Computed values

compound, case, functional, remark, Drude effective mass in the c direction of the dopant-free host with the same number of electrons in rigid bands [m_0], in-plane (⊥ c) electron optical mass for the rigid-band host at equal carrier concentration [m_0]
"H-doped ZnO (P63mc, 2.78% of O sites substituted, 1.2×10²¹ cm⁻³)", "periodic impurity array (q = 0), undoped r2SCAN latt. params., site sym. 3m, w/o SOC", LAK on r²SCAN geometries, "the same calculation in HSE06 missed its lab check; another form is close in energy, and other methods may prefer it", 0.458, 0.475
InGaZnO4 (R3m) with Nb on 25% of the Ga sites (3.1×10²¹ cm⁻³), "crystal with Ga and Zn in separate layers, periodic array of neutral dopants, at the undoped r2SCAN lattice, site symmetry m, no spin-orbit coupling", LAK on r²SCAN geometries, "the same calculation in HSE06 missed its lab check; another form is close in energy, and other methods may prefer it; dopant states pin the Fermi level, so the carrier count is an estimate", 0.907, 0.503